First-principles data

When TaWTi2C4 (space group Pmm2) is calculated with PBEsol (remark: without LO-TO splitting), the highest Γ-point phonon frequency is 701 cm^-1.

We ran PBEsol on NbAsS (space group Immm, orthorhombic) (-3% uniaxial strain parallel to [001]) (remark: without LO-TO splitting) and found that its highest Γ-point phonon frequency is 325 cm^-1.

When Sn2TiS3Se3 (space group P3m1) (at 1 GPa) is calculated with rVV10 (remark: without LO-TO splitting), the highest Γ-point phonon frequency is 321 cm^-1.

When V₄MoHf (space group F4̄3m, cubic) is calculated with r2SCAN (remark: without LO-TO splitting), the highest Γ-point phonon frequency is 343 cm^-1.

When LuZrF6 (space group Fm-3m) is calculated with r2SCAN (remark: without LO-TO splitting), the highest Γ-point phonon frequency is 564 cm^-1.

We ran SevenNet-0 (machine-learned potential) on TaSi (space group Pnma, orthorhombic) (-1% uniaxial strain parallel to [001]) (remark: without LO-TO splitting) and found that its highest Γ-point phonon frequency is 388 cm^-1.

When InKCs₂Br₄ (space group P2/m, monoclinic) (under an applied pressure of 6 GPa) is calculated with PBEsol (remark: without LO-TO splitting), the highest Γ-point phonon frequency is 187 cm^-1.

We ran r2SCAN on TaCu₃S₂Te₂ (space group Cmm2, orthorhombic) (under an applied pressure of 6 GPa) (remark: without LO-TO splitting) and found that its highest Γ-point phonon frequency is 406 cm^-1.